{"formula": "Zn5CdBe2S4Te4", "sg": "Cm", "xc": "GGA-PBEsol", "directionally averaged hole effective mass (harmonic mean) [m0]": 0.271, "mixing energy relative to Cd₃BeS₂Te₂ and Zn₃BeS₂Te₂ in the Pm structure [meV atom⁻¹]": -0.233}
{"formula": "ZnSc2SnN4", "sg": "Pm", "xc": "LDA", "directionally averaged hole effective mass (harmonic mean) [m0]": 1.599}
{"formula": "monoclinic Cs₆RbKAu₄P₄", "sg": "Cm", "xc": "MS-B86bl", "directionally averaged hole effective mass (harmonic mean) [m0]": 1.168}
{"formula": "monoclinic BaSrHf₂O₆", "sg": "Pm", "xc": "r²SCAN", "remark": "doubtful", "directionally averaged hole effective mass (harmonic mean) [m0]": 2.477}
{"formula": "rhombohedral Ba₄N₂HBr", "sg": "R-3m", "xc": "r²SCAN+D3(BJ)-ATM", "directionally averaged hole effective mass (harmonic mean) [m0]": 1.410}
{"formula": "InGaAl4N2P4", "sg": "Cm", "xc": "r²SCAN", "directionally averaged hole effective mass (harmonic mean) [m0]": 0.535, "G_Hill [GPa]": 59.29, "aggregate Young's modulus Y (VRH) [GPa]": 150.1, "mixing energy relative to InAl₂NP₂ and GaAl₂NP₂ in the Imm2 structure [meV atom⁻¹]": 0.783, "Poisson's ratio (Hill)": 0.265, "empirical-model Hv [GPa]": 8.954}
{"formula": "hexagonal Sr₃CoC₃P₃", "sg": "P6₃/m", "xc": "r²SCAN+rVV10", "remark": "doubtful", "directionally averaged hole effective mass (harmonic mean) [m0]": 2.471}
{"formula": "orthorhombic ScAsTe", "sg": "Pnma", "xc": "MS1", "remark": "doubtful: the gap is so narrow that the bands may be inverted", "directionally averaged hole effective mass (harmonic mean) [m0]": 0.341}
{"formula": "trigonal ScInW₂O₈", "sg": "P-3m1", "xc": "r²SCAN", "remark": "doubtful", "directionally averaged hole effective mass (harmonic mean) [m0]": 3.994}
{"formula": "orthorhombic Ba₂CaF₆", "sg": "Immm", "xc": "optB88-vdW", "remark": "doubtful", "directionally averaged hole effective mass (harmonic mean) [m0]": 4.551}
{"formula": "orthorhombic ScAgHfS₄", "sg": "Imma", "xc": "GGA-PBEsol", "directionally averaged hole effective mass (harmonic mean) [m0]": 0.323}
{"formula": "triclinic Mg₃CdAsSe₂I", "sg": "P1", "xc": "GGA-PBEsol", "remark": "doubtful", "directionally averaged hole effective mass (harmonic mean) [m0]": 0.486}
{"formula": "BiSb3P4S4", "sg": "P1", "xc": "vdW-DF-cx", "directionally averaged hole effective mass (harmonic mean) [m0]": 0.427}
{"formula": "orthorhombic Ag₂Cd₄InGaSe₈", "sg": "Amm2", "xc": "r²SCAN", "directionally averaged hole effective mass (harmonic mean) [m0]": 0.249, "mixing energy relative to AgCd₂GaSe₄ and AgCd₂InSe₄ in the I-42m structure [meV atom⁻¹]": 2.941}
{"formula": "rhombohedral Sr₂BiSbO₆", "sg": "R3", "xc": "PBEsol+D3(BJ)", "remark": "doubtful", "directionally averaged hole effective mass (harmonic mean) [m0]": 3.016}
{"formula": "monoclinic In₇GaSe₅S₃", "sg": "Pm", "xc": "PBEsol+D3(BJ)", "directionally averaged hole effective mass (harmonic mean) [m0]": 0.195}
{"formula": "monoclinic InCuHfSeS₂", "sg": "P2₁/m", "xc": "r²SCAN", "directionally averaged hole effective mass (harmonic mean) [m0]": 0.427, "mixing energy relative to InCuHfSe₃ and InCuHfS₃ in the P21/m structure [meV atom⁻¹]": 10.93}
{"formula": "tetragonal K₂Li₃AgV₂O₈", "sg": "P-4", "xc": "PBEsol+U", "remark": "doubtful", "directionally averaged hole effective mass (harmonic mean) [m0]": 5.536}
{"formula": "orthorhombic Ba₄SeSTe₂", "sg": "Pmm2", "xc": "TASK", "directionally averaged hole effective mass (harmonic mean) [m0]": 0.610}
{"formula": "monoclinic Si₃CN₄", "sg": "Pm", "xc": "r²SCAN", "directionally averaged hole effective mass (harmonic mean) [m0]": 0.613, "mixing energy relative to CN and SiN in the Pnnm structure [meV atom⁻¹]": 176.0}
{"formula": "monoclinic CsHgBrI₂", "sg": "P2₁/m", "xc": "r²SCAN", "remark": "doubtful", "directionally averaged hole effective mass (harmonic mean) [m0]": 1.276}
{"formula": "orthorhombic InAlS₂Se", "sg": "Cmc2₁", "xc": "rev-vdW-DF2", "directionally averaged hole effective mass (harmonic mean) [m0]": 0.795}
{"formula": "tetragonal BeZn₃S₄", "sg": "I-42m", "xc": "r²SCAN", "directionally averaged hole effective mass (harmonic mean) [m0]": 0.449}
{"formula": "hexagonal dipotassium disulfide", "sg": "P-62m", "xc": "r²SCAN", "directionally averaged hole effective mass (harmonic mean) [m0]": 1.901}